DFT results

Al substituting for Sc at the Σ11 (113)[1-10] symmetric tilt grain boundary in L12 Al3Sc (one antisite atom per 1.11 nm²) was studied in RPBE (remark: not checked against measurements), where its lowest segregation energy, referenced to a substitutional site in bulk Al3Sc (negative values favour segregation) equals -0.84 eV.